[r²SCAN+rVV10] a-Al–Hf–O–N (20.1 at.% Al, 17.1 at.% Hf, 59.7 at.% O and 3.1 at.% N) (remark: a learned potential made the glass): average Al Born effective charge Z* = 2.91 e, average Hf Born effective charge Z* = 4.71 e, average N Born effective charge Z* = -2.67 e, average O Born effective charge Z* = -2.19 e
[r²SCAN+rVV10] a-Si24.7P7.4O67.9 (remark: a learned potential made the glass): average O Born effective charge Z* = -1.57 e, average P Born effective charge Z* = 3.39 e, average Si Born effective charge Z* = 3.31 e
[r²SCAN+rVV10] a-B18.6Si17.9O63.6 (remark: a learned potential made the glass): average B Born effective charge Z* = 2.22 e, average O Born effective charge Z* = -1.56 e, average Si Born effective charge Z* = 3.24 e
[r²SCAN+rVV10] a-La–Hf–O–N (23.8 at.% La, 14.6 at.% Hf, 55.5 at.% O and 6.2 at.% N) (remark: a learned potential made the glass): average Hf Born effective charge Z* = 4.61 e, average La Born effective charge Z* = 4.15 e, average N Born effective charge Z* = -3.10 e, average O Born effective charge Z* = -2.64 e
[r²SCAN+rVV10] amorphous Al61Hf39 oxide (remark: a learned potential made the glass): average Al Born effective charge Z* = 2.90 e, average Hf Born effective charge Z* = 4.71 e, average O Born effective charge Z* = -2.13 e
[r²SCAN+rVV10] amorphous Si59Na33B8 oxide (remark: a learned potential made the glass): average B Born effective charge Z* = 2.03 e, average Na Born effective charge Z* = 1.07 e, average O Born effective charge Z* = -1.59 e, average Si Born effective charge Z* = 3.07 e
[r²SCAN+rVV10] a-Si20.8Ca13.5La4.2O61.5 (remark: a learned potential made the glass): average Ca Born effective charge Z* = 2.39 e, average La Born effective charge Z* = 3.84 e, average O Born effective charge Z* = -1.84 e, average Si Born effective charge Z* = 3.11 e
[r²SCAN+rVV10] a-In27Sn8.2Zn3.9O60.9 (remark: a learned potential made the glass): average In Born effective charge Z* = 3.27 e, average O Born effective charge Z* = -2.13 e, average Sn Born effective charge Z* = 3.97 e, average Zn Born effective charge Z* = 2.16 e
[r²SCAN+rVV10] a-Zn18.1Ge11.4Sn9.8O60.6 (remark: a learned potential made the glass): average Ge Born effective charge Z* = 3.46 e, average O Born effective charge Z* = -1.96 e, average Sn Born effective charge Z* = 4.02 e, average Zn Born effective charge Z* = 2.19 e
[r²SCAN+rVV10] a-AsSeS (atomic ratio As:Se:S = 37:24:39) (remark: a learned potential made the glass): average As Born effective charge Z* = 1.88 e, average S Born effective charge Z* = -1.17 e, average Se Born effective charge Z* = -1.03 e
[r²SCAN+rVV10] a-GeTeSe (atomic ratio Ge:Te:Se = 35:44:21) (remark: a learned potential made the glass): average Ge Born effective charge Z* = 2.19 e, average Se Born effective charge Z* = -1.77 e, average Te Born effective charge Z* = -0.90 e
[r²SCAN+rVV10] amorphous In70Sn30 oxide (remark: a learned potential made the glass): average In Born effective charge Z* = 3.29 e, average O Born effective charge Z* = -2.12 e, average Sn Born effective charge Z* = 3.98 e